Relaxed structures from a DFT study of these cases:
- the reaction Mg(OiPr)* + iPrOH(g) → Mg(OiPr)2* + H* (on O) at a top Mg atom (originally bonded to 5 O) on bare MgO(100)
- the reaction Mg(OiPr)2* + 2 H* (on O) → Mg vacancy holding 2 H + Mg(OiPr)2(g) at a top Mg atom (originally bonded to 5 O) on bare MgO(100)
- the reaction Mg* + 2 iPrOH(g) → Mg vacancy holding 2 H + Mg(OiPr)2(g) at a top Mg atom (originally bonded to 5 O) on bare MgO(100)
- the etch reaction MgO(s) + 2 iPrOH(g) → Mg(OiPr)2(g) + H2O(g) of bulk MgO (Fm-3m)
- a top Mg atom (originally bonded to 5 O) carrying 1 OiPr (the surface has 1 H on its O atoms) on bare MgO(100)
- a top Mg atom (originally bonded to 5 O) carrying 2 OiPr (the surface has 2 H on its O atoms) on bare MgO(100)

They can include metastable forms and reference structures, such as a clean host or a free molecule. Learned potentials proposed many of the starting structures, and made any amorphous part.

A slab (C6H16Mg48O50), relaxed in r2SCAN+rVV10 with the first 32 atoms held:
120
Lattice="11.8655 0 0 0 11.8655 0 0 0 25" pbc="T T F"
O 1.464 1.476 6
O 4.431 1.476 6
O 7.397 1.476 6
O 10.364 1.476 6
Mg 2.948 2.96 6.04
Mg 5.915 2.96 6.04
Mg 8.881 2.96 6.04
Mg 11.847 2.96 6.04
O 1.464 4.442 6
O 4.431 4.442 6
O 7.397 4.442 6
O 10.364 4.442 6
Mg 2.948 5.926 6.04
Mg 5.915 5.926 6.04
Mg 8.881 5.926 6.04
Mg 11.847 5.926 6.04
O 1.464 7.408 6
O 4.431 7.408 6
O 7.397 7.408 6
O 10.364 7.408 6
Mg 2.948 8.892 6.04
Mg 5.915 8.892 6.04
Mg 8.881 8.892 6.04
Mg 11.847 8.892 6.04
O 1.464 10.375 6
O 4.431 10.375 6
O 7.397 10.375 6
O 10.364 10.375 6
Mg 2.948 11.859 6.04
Mg 5.915 11.859 6.04
Mg 8.881 11.859 6.04
Mg 11.847 11.859 6.04
O 5.913 0.003 8.15
O 8.874 0 8.134
Mg 1.466 1.475 8.115
Mg 4.466 1.52 8.116
Mg 7.361 1.522 8.117
Mg 10.36 1.477 8.115
O 2.95 2.942 8.141
O 5.913 2.942 8.055
O 8.877 2.947 8.142
O 11.846 2.955 8.116
Mg 1.469 4.45 8.112
Mg 10.358 4.452 8.112
O 2.946 5.922 8.127
O 8.883 5.924 8.126
O 11.847 5.928 8.114
Mg 1.467 7.402 8.115
Mg 4.43 7.397 8.116
Mg 7.403 7.401 8.112
Mg 10.363 7.403 8.115
O 2.938 8.898 8.111
O 5.915 8.909 8.107
O 8.893 8.902 8.108
O 11.848 8.89 8.116
Mg 1.457 10.364 8.107
Mg 4.418 10.369 8.104
Mg 7.411 10.371 8.103
Mg 10.372 10.366 8.105
O 2.956 11.864 8.137
O 11.847 11.853 8.12
Mg 4.484 4.414 8.197
Mg 7.343 4.417 8.192
O 5.915 5.937 8.165
O 1.453 1.468 10.242
O 10.369 1.47 10.244
Mg 2.885 3 10.183
Mg 8.933 3.009 10.184
Mg 11.843 2.962 10.193
O 1.435 4.443 10.231
O 10.384 4.447 10.232
Mg 2.942 5.937 10.213
Mg 8.887 5.945 10.216
Mg 11.847 5.923 10.195
O 1.461 7.407 10.238
O 10.372 7.41 10.239
O 4.413 7.463 10.204
O 7.429 7.475 10.194
Mg 2.944 8.874 10.189
Mg 5.919 8.905 10.177
Mg 8.89 8.881 10.188
Mg 11.848 8.875 10.197
O 1.449 10.357 10.24
O 4.422 10.361 10.233
O 7.41 10.368 10.231
O 10.38 10.361 10.238
Mg 5.913 11.732 10.168
Mg 2.87 11.785 10.197
Mg 8.957 11.791 10.192
Mg 11.846 11.859 10.195
O 4.309 1.34 10.327
O 7.514 1.35 10.304
O 4.333 4.438 10.29
O 7.476 4.459 10.289
Mg 5.936 6.138 10.329
H 4.781 1.644 11.148
H 7.007 1.685 11.095
Mg 5.909 3.877 11.368
O 5.911 2.144 12.205
O 5.937 5.592 12.299
H 4.002 6.201 12.694
H 5.485 8.163 12.837
H 6.812 11.537 12.801
H 5.066 11.676 13.111
C 4.993 6.09 13.193
H 8.331 1.679 13.276
C 6.057 0.109 13.467
C 6.182 1.627 13.491
C 5.401 7.475 13.684
C 7.563 2.076 13.949
H 7.628 3.167 13.94
H 4.466 4.153 13.996
H 5.44 2.023 14.201
H 6.376 7.42 14.173
C 4.798 5.13 14.362
H 4.673 7.891 14.386
H 6.203 11.538 14.457
H 5.747 4.991 14.887
H 7.786 1.727 14.959
H 4.054 5.495 15.074

A slab (C6H16Mg48O50), relaxed in r2SCAN+rVV10 with the first 32 atoms held:
120
Lattice="11.8655 0 0 0 11.8655 0 0 0 25" pbc="T T F"
O 1.464 1.476 6
O 4.431 1.476 6
O 7.397 1.476 6
O 10.364 1.476 6
Mg 2.948 2.96 6.04
Mg 5.915 2.96 6.04
Mg 8.881 2.96 6.04
Mg 11.847 2.96 6.04
O 1.464 4.442 6
O 4.431 4.442 6
O 7.397 4.442 6
O 10.364 4.442 6
Mg 2.948 5.926 6.04
Mg 5.915 5.926 6.04
Mg 8.881 5.926 6.04
Mg 11.847 5.926 6.04
O 1.464 7.408 6
O 4.431 7.408 6
O 7.397 7.408 6
O 10.364 7.408 6
Mg 2.948 8.892 6.04
Mg 5.915 8.892 6.04
Mg 8.881 8.892 6.04
Mg 11.847 8.892 6.04
O 1.464 10.375 6
O 4.431 10.375 6
O 7.397 10.375 6
O 10.364 10.375 6
Mg 2.948 11.859 6.04
Mg 5.915 11.859 6.04
Mg 8.881 11.859 6.04
Mg 11.847 11.859 6.04
O 2.956 0.001 8.136
Mg 1.468 1.477 8.115
Mg 4.468 1.522 8.116
Mg 7.361 1.521 8.116
Mg 10.362 1.475 8.114
O 2.953 2.946 8.142
O 5.914 2.941 8.053
O 8.879 2.943 8.14
O 11.848 2.955 8.116
Mg 1.471 4.452 8.112
Mg 10.359 4.451 8.111
O 2.946 5.924 8.127
O 8.883 5.922 8.128
O 11.847 5.928 8.114
Mg 1.466 7.402 8.115
Mg 4.428 7.399 8.114
Mg 7.398 7.397 8.115
Mg 10.362 7.401 8.115
O 2.935 8.901 8.108
O 5.913 8.91 8.108
O 8.891 8.899 8.109
O 11.846 8.889 8.116
Mg 1.457 10.365 8.105
Mg 4.418 10.37 8.104
Mg 7.409 10.369 8.104
Mg 10.372 10.365 8.105
O 8.873 11.864 8.136
O 11.847 11.853 8.119
O 5.914 0.004 8.151
Mg 4.488 4.417 8.194
Mg 7.342 4.415 8.197
O 5.914 5.938 8.165
O 1.456 1.47 10.241
O 10.372 1.468 10.243
Mg 2.896 3.008 10.183
Mg 8.939 3.002 10.18
Mg 11.849 2.962 10.192
O 1.444 4.446 10.233
O 10.391 4.443 10.232
Mg 2.946 5.943 10.217
Mg 8.886 5.933 10.216
Mg 11.847 5.922 10.196
O 1.458 7.409 10.24
O 10.368 7.408 10.238
O 4.402 7.473 10.197
O 7.419 7.468 10.201
Mg 2.939 8.879 10.186
Mg 5.909 8.906 10.18
Mg 8.888 8.875 10.182
Mg 11.846 8.875 10.197
O 1.448 10.36 10.239
O 4.418 10.367 10.233
O 7.408 10.364 10.234
O 10.38 10.358 10.238
Mg 5.914 11.734 10.17
Mg 2.871 11.79 10.194
Mg 8.957 11.786 10.193
Mg 11.847 11.859 10.193
O 4.313 1.347 10.325
O 7.515 1.342 10.317
O 7.487 4.438 10.287
O 4.356 4.455 10.289
Mg 5.903 6.141 10.338
H 4.796 1.662 11.137
H 7.026 1.673 11.118
Mg 5.917 3.885 11.384
O 5.91 2.151 12.216
O 5.872 5.595 12.308
H 8.378 6.759 12.588
H 6.457 8.233 12.754
H 6.817 11.582 12.897
H 5.041 11.62 12.961
H 8.33 5.079 13.177
C 7.998 6.102 13.378
C 6.468 6.181 13.421
C 5.955 0.098 13.456
C 6 1.62 13.521
H 4.94 7.709 13.516
H 8.147 1.783 13.64
C 6.028 7.637 13.568
H 5.136 1.966 14.11
C 7.267 2.112 14.202
H 7.276 3.203 14.248
H 6.139 5.647 14.332
H 8.446 6.428 14.321
H 5.982 11.513 14.45
H 6.369 8.071 14.512
H 7.35 1.726 15.22

A slab (C6H16Mg48O50), relaxed in r2SCAN+rVV10 with the first 32 atoms held:
120
Lattice="11.8655 0 0 0 11.8655 0 0 0 25" pbc="T T F"
O 1.464 1.476 6
O 4.431 1.476 6
O 7.397 1.476 6
O 10.364 1.476 6
Mg 2.948 2.96 6.04
Mg 5.915 2.96 6.04
Mg 8.881 2.96 6.04
Mg 11.847 2.96 6.04
O 1.464 4.442 6
O 4.431 4.442 6
O 7.397 4.442 6
O 10.364 4.442 6
Mg 2.948 5.926 6.04
Mg 5.915 5.926 6.04
Mg 8.881 5.926 6.04
Mg 11.847 5.926 6.04
O 1.464 7.408 6
O 4.431 7.408 6
O 7.397 7.408 6
O 10.364 7.408 6
Mg 2.948 8.892 6.04
Mg 5.915 8.892 6.04
Mg 8.881 8.892 6.04
Mg 11.847 8.892 6.04
O 1.464 10.375 6
O 4.431 10.375 6
O 7.397 10.375 6
O 10.364 10.375 6
Mg 2.948 11.859 6.04
Mg 5.915 11.859 6.04
Mg 8.881 11.859 6.04
Mg 11.847 11.859 6.04
O 2.955 -0.001 8.135
O 8.871 0 8.138
Mg 1.468 1.477 8.115
Mg 4.467 1.522 8.118
Mg 7.362 1.521 8.113
Mg 10.363 1.475 8.115
O 2.951 2.946 8.14
O 5.916 2.94 8.054
O 8.879 2.941 8.141
O 11.848 2.955 8.116
Mg 1.471 4.452 8.112
Mg 10.36 4.45 8.112
O 2.945 5.925 8.125
O 8.883 5.922 8.127
O 11.847 5.928 8.114
Mg 1.466 7.402 8.115
Mg 4.428 7.399 8.114
Mg 7.398 7.397 8.117
Mg 10.362 7.401 8.116
O 2.936 8.901 8.109
O 5.913 8.91 8.109
O 8.89 8.899 8.11
O 11.846 8.889 8.116
Mg 1.457 10.365 8.105
Mg 4.418 10.37 8.103
Mg 7.409 10.369 8.104
Mg 10.372 10.364 8.106
O 11.847 11.853 8.119
O 5.917 0.005 8.15
Mg 4.487 4.417 8.19
Mg 7.344 4.415 8.194
O 5.914 5.938 8.163
O 1.458 1.47 10.244
O 10.375 1.467 10.242
Mg 2.898 3.007 10.182
Mg 8.942 3.001 10.183
Mg 11.851 2.962 10.194
O 1.445 4.446 10.233
O 10.392 4.443 10.232
Mg 2.946 5.942 10.215
Mg 8.887 5.933 10.215
Mg 11.848 5.922 10.197
O 1.458 7.409 10.24
O 10.367 7.407 10.239
O 4.402 7.473 10.197
O 7.418 7.465 10.205
Mg 2.939 8.88 10.188
Mg 5.908 8.906 10.18
Mg 8.886 8.876 10.186
Mg 11.846 8.875 10.198
O 1.448 10.36 10.239
O 4.42 10.368 10.235
O 7.406 10.364 10.236
O 10.38 10.357 10.239
Mg 5.913 11.737 10.166
Mg 2.873 11.79 10.195
Mg 8.959 11.784 10.197
Mg 11.848 11.858 10.195
O 4.314 1.347 10.306
O 7.518 1.341 10.343
O 7.49 4.439 10.281
O 4.354 4.454 10.275
Mg 5.9 6.137 10.34
H 4.812 1.676 11.108
H 7.062 1.627 11.175
Mg 5.919 3.863 11.349
O 5.881 2.127 12.209
O 5.851 5.562 12.304
H 8.372 6.665 12.617
H 6.466 8.194 12.716
H 3.41 2.166 13.218
H 8.271 5.006 13.258
C 7.958 6.041 13.419
C 6.431 6.156 13.421
C 6.015 7.622 13.535
H 4.929 7.711 13.468
C 5.527 1.85 13.553
H 5.402 0.761 13.663
H 4.295 3.609 13.759
C 4.202 2.525 13.884
H 7.58 1.828 14.222
H 6.067 5.645 14.333
H 6.761 3.388 14.421
H 8.391 6.387 14.361
C 6.635 2.304 14.49
H 6.351 8.066 14.476
H 3.892 2.321 14.911
H 6.406 2.052 15.528

A slab (C6H16Mg48O50), relaxed in r2SCAN+rVV10 with the first 32 atoms held:
120
Lattice="11.8655 0 0 0 11.8655 0 0 0 25" pbc="T T F"
O 1.464 1.476 6
O 4.431 1.476 6
O 7.397 1.476 6
O 10.364 1.476 6
Mg 2.948 2.96 6.04
Mg 5.915 2.96 6.04
Mg 8.881 2.96 6.04
Mg 11.847 2.96 6.04
O 1.464 4.442 6
O 4.431 4.442 6
O 7.397 4.442 6
O 10.364 4.442 6
Mg 2.948 5.926 6.04
Mg 5.915 5.926 6.04
Mg 8.881 5.926 6.04
Mg 11.847 5.926 6.04
O 1.464 7.408 6
O 4.431 7.408 6
O 7.397 7.408 6
O 10.364 7.408 6
Mg 2.948 8.892 6.04
Mg 5.915 8.892 6.04
Mg 8.881 8.892 6.04
Mg 11.847 8.892 6.04
O 1.464 10.375 6
O 4.431 10.375 6
O 7.397 10.375 6
O 10.364 10.375 6
Mg 2.948 11.859 6.04
Mg 5.915 11.859 6.04
Mg 8.881 11.859 6.04
Mg 11.847 11.859 6.04
O 2.956 -0.001 8.138
O 5.912 0.003 8.147
Mg 1.466 1.476 8.117
Mg 4.467 1.522 8.115
Mg 7.361 1.522 8.117
Mg 10.36 1.477 8.115
O 2.951 2.943 8.143
O 5.913 2.941 8.051
O 8.878 2.946 8.14
O 11.846 2.955 8.117
Mg 1.469 4.45 8.112
Mg 10.357 4.452 8.113
O 2.947 5.922 8.127
O 8.882 5.925 8.127
O 11.847 5.928 8.115
Mg 1.466 7.401 8.116
Mg 4.429 7.399 8.114
Mg 7.403 7.401 8.112
Mg 10.363 7.402 8.116
O 2.938 8.899 8.111
O 5.915 8.91 8.108
O 8.892 8.901 8.109
O 11.848 8.889 8.117
Mg 1.457 10.365 8.107
Mg 4.418 10.369 8.103
Mg 7.411 10.37 8.102
Mg 10.372 10.366 8.105
O 8.874 11.864 8.134
O 11.847 11.853 8.12
Mg 4.486 4.412 8.196
Mg 7.342 4.414 8.193
O 5.915 5.939 8.163
O 1.455 1.468 10.243
O 10.369 1.47 10.244
Mg 2.892 3.002 10.187
Mg 8.929 3.007 10.184
Mg 11.844 2.962 10.193
O 1.439 4.444 10.232
O 10.384 4.446 10.234
Mg 2.944 5.935 10.211
Mg 8.881 5.942 10.219
Mg 11.847 5.922 10.197
O 1.462 7.407 10.24
O 10.37 7.409 10.24
O 4.412 7.466 10.205
O 7.426 7.476 10.197
Mg 2.943 8.876 10.189
Mg 5.916 8.905 10.179
Mg 8.889 8.88 10.188
Mg 11.848 8.875 10.198
O 1.449 10.357 10.239
O 4.423 10.364 10.235
O 7.407 10.368 10.235
O 10.379 10.36 10.239
Mg 5.915 11.736 10.159
Mg 2.871 11.786 10.198
Mg 8.954 11.791 10.195
Mg 11.846 11.859 10.195
O 4.313 1.34 10.331
O 7.51 1.345 10.3
O 4.344 4.443 10.292
O 7.471 4.452 10.283
Mg 5.93 6.135 10.311
H 4.787 1.651 11.146
H 7.002 1.699 11.084
Mg 5.91 3.911 11.409
O 5.94 2.152 12.197
O 5.987 5.627 12.29
H 3.451 6.538 12.69
H 5.666 7.525 12.978
H 8.392 1.942 13.226
C 5.531 6.47 13.295
H 6.33 0.596 13.476
C 6.258 1.697 13.498
C 4.041 6.276 13.574
H 3.84 5.23 13.827
C 7.609 2.255 13.924
H 7.573 3.349 13.934
H 4.195 1.687 14.132
H 7.411 6.399 14.347
H 3.695 6.904 14.398
C 5.155 2.081 14.471
H 5.078 3.17 14.53
C 6.35 6.275 14.568
H 7.892 1.91 14.921
H 6.199 5.265 14.959
H 6.067 6.989 15.346
H 5.353 1.695 15.473
